Simulation summary

U2RuC2 (I4/mmm, tetragonal), O at the C position, 1 in 10; GGA-PBEsol; density of states within about 0.4 eV of the Fermi level 1.537 states/eV per atom; spin polarisation near the Fermi level 28.24 %; net spin moment of the cell 5.644 μB; largest spin moment on one atom 0.639 μB
La2Pd6B (R-3m, rhombohedral), P at the B position, 1 in 4; HSE; density of states within about 0.4 eV of the Fermi level 0.220 states/eV per atom
Mn4FeGe3 (P-31m, trigonal); HSEsol; density of states within about 0.4 eV of the Fermi level 0.292 states/eV per atom; spin polarisation near the Fermi level -21.02 %; largest spin moment on one atom 3.782 μB
Ba2Au3Zn4Sn (P-4m2, tetragonal); HSE; density of states within about 0.4 eV of the Fermi level 0.412 states/eV per atom
2H-Ag, Pd at a substitutional site, 1 in 36; rev-vdW-DF2; density of states within about 0.4 eV of the Fermi level 0.298 states/eV per atom
TaMoIr4Co2 (Pm); r²SCAN; density of states within about 0.4 eV of the Fermi level 0.648 states/eV per atom; energy of mixing from TaIr2Co and MoIr2Co in the Ama2 structure -4.419 meV/atom
BaZn3Ga4 (P4/mmm, tetragonal), Pb at the Ga position, 1 in 16; DFT-LDA; density of states within about 0.4 eV of the Fermi level 0.367 states/eV per atom
Ag3Ga2Al6 (R-3m), neutral N interstitial, 44-atom cell; DFT-LDA; density of states within about 0.4 eV of the Fermi level 0.310 states/eV per atom
Hf5Bi4 (I4/m, tetragonal), neutral Bi self-interstitial, 27-atom cell; r²SCAN; density of states within about 0.4 eV of the Fermi level 0.744 states/eV per atom
ZrTa2AlC2 (P63/mmc); HSE03 (remark: doubtful: the average over energy may be far from the value at the Fermi level itself, and can even change the other way); density of states within about 0.4 eV of the Fermi level 0.249 states/eV per atom
Ba2SrInO (P4/mmm, tetragonal); HSE; density of states within about 0.4 eV of the Fermi level 0.482 states/eV per atom
TaMoS2Se2 (Pmc21, orthorhombic), neutral S monovacancy (next to 1 Mo and 2 Ta), 24-atom cell; r2SCAN+SOC; density of states within about 0.4 eV of the Fermi level 0.356 states/eV per atom
Ta3AlC2 (P63/mmc, hexagonal), vanadium at the Ta position (3-fold site), 1 in 24; SOGGA11; density of states within about 0.4 eV of the Fermi level 0.219 states/eV per atom
CuAgIn2Sb2S8 (Imm2, orthorhombic); DFT-LDA; density of states within about 0.4 eV of the Fermi level 0.313 states/eV per atom
Nb3GaC (Cmcm, orthorhombic); r2SCAN+rVV10+SOC; density of states within about 0.4 eV of the Fermi level 0.416 states/eV per atom
Zr2Ti4NbN7 (Immm), Mn substituting for Ti (site 1 of 2), 25% Mn; r2SCAN+rVV10; density of states within about 0.4 eV of the Fermi level 0.374 states/eV per atom; spin polarisation near the Fermi level 1.82 %; net spin moment of the cell 4.209 μB; largest spin moment on one atom 3.958 μB